DFT (r2SCAN) gives Bi1 Fe1 Mg2 O6 (R3) a D_calc of 6.12 g/cm³, an energy relative to competing phases of 33 meV atom⁻¹ and an atomization energy per atom of 4.67 eV per atom. r2SCAN+rVV10 gives gray As an energy per unit area required to peel a layer from the bulk of 16.0 meV Å⁻². hybrid DFT (HSE06) predicts that Sn5S6 (C2/m) has a calculated band-gap energy of 0.72 eV. DFT (r2SCAN) predicts that Ge1 In2 Te1 (I-42d) has a K0 of 43 GPa. DFT (r2SCAN) predicts that In3 Mn1 Rh4 (P4/mmm) has a K0 of 173 GPa. DFT (r2SCAN) predicts that the Fe7 Ir1 (211) surface (Im-3m) has a surface energy per unit area of 2.63 J/m^2. DFT (r2SCAN) predicts that B2 Fe2 Gd1 (I4/mmm) has a maximum local moment m_max of 7.12 Bohr magnetons, a magnetization of 0.80 T, an absolute value of the spin polarization at EF of 28 % and an E(lowest non-FM order) − E(FM) of -36 meV per magnetic atom. hybrid DFT (HSE06) gives Ca1 S2 Sr1 (P4/mmm) a calculated band-gap energy of 3.44 eV. Measurements on Fe1 O3 Ti1 (ilmenite, R-3) find a bulk modulus of 177 GPa (K' fixed at 4, high-pressure X-ray diffraction). r2SCAN+U predicts that Fe1 O3 Ti1 (Cc) has a K0 of 178 GPa. r2SCAN+rVV10 predicts that As4 Pd4 Sr3 (Pmmm) has an E_form of -0.99 eV per atom. DFT (r2SCAN) gives Cr2 O8 Sc2 Ti1 (C2/m) a D_calc of 4.36 g/cm³ and an atomization energy per atom of 6.43 eV per atom. DFT (r2SCAN) gives Ge1 Ni1 Ti1 (Pnma) a magnetic moment of 0.00 μ_B/atom. DFT (r2SCAN) gives Mn1 Pt2 Sc1 (P4/mmm) an E_form of -1.05 eV per atom. DFT (r2SCAN) predicts that B2 Ti1 V1 (Amm2) has an E_form of -0.89 eV per atom. DFT (r2SCAN) predicts that the (211) surface of CdCr2SeS3 (Imm2) (remark: may be polar) has a surface energy per unit area of 0.80 J/m^2. DFT (r2SCAN) predicts that L21 Co2TaGa has a magnetic moment of 0.50 μ_B/atom. r2SCAN+rVV10 predicts that BaAg2Cl6 (Immm) has a magnetic moment of 0.00 μ_B/atom. DFT (r2SCAN) gives Cr1 Ir1 O4 (Cmmm) (remark: the magnetic order is undecided) a maximum local moment m_max of 2.02 Bohr magnetons, a magnetization of 0.27 T, an absolute value of the spin polarization at EF of 12 % and an E(lowest non-FM order) − E(FM) of 3 meV per magnetic atom. DFT (r2SCAN) predicts that the antiperovskite Fe3NiN (310) surface has a surface energy per unit area of 1.84 J/m^2. DFT (r2SCAN) gives the Cu2 S1 Se2 Sn1 (010) surface (Cmc21) a surface energy per unit area of 0.32 J/m^2. DFT (r2SCAN) predicts that Ti6GaSb (Pm-3) has a maximum local moment m_max of 0.67 Bohr magnetons, a magnetization of 0.00 T, an absolute value of the spin polarization at EF of 0.00 % and an E(lowest non-FM order) − E(FM) of -7 meV per magnetic atom. r2SCAN+rVV10 gives Hg3TeSe2 (Cc) a magnetic moment of 0.00 μ_B/atom. DFT (r2SCAN) predicts that Co1 Mo1 Ti4 (Cmmm) has an E_form of -0.12 eV per atom. DFT (r2SCAN) predicts that NaAlP (C2/m) has an E_form of -0.59 eV per atom.